interstitial O in a stack of amorphous HfO2 and amorphous SiO2 between TiN(001) electrodes with 1.7 more O per nm², 9.4 Å from the electrode's outer plane at interface 1 (with the amorphous HfO2) and 2.8 Å from the boundary between the oxides, in the amorphous HfO2, 8.6×10¹³ per cm²
functional: LAK
remark: one site in one model; includes another atom's leaving its site
electrons donated by the defect to the electrode (Bader): -0.96
qB(O), the net Bader charge: -1.39 e